rutile-phase GeO2 (space group P42/mnm) with 6.25% of the Ge atoms replaced by Mo (2.2×10²¹ cm⁻³), periodic array of neutral dopants, at the undoped r2SCAN lattice, no spin-orbit coupling
functional: HSE06 on r2SCAN geometries
remark: not checked against measurements
mean energy of the lowest minority-spin Mo d level in the conduction band (above the valence band edge): 4.92 eV
bottom of the lowest minority-spin Mo d level in the conduction band (above the valence band edge): 4.80 eV
top of the lowest minority-spin Mo d level in the conduction band (above the valence band edge): 5.07 eV
filling of the lowest minority-spin Mo d level in the conduction band: 0.0 %
share on Mo of the lowest minority-spin Mo d level in the conduction band: 75 %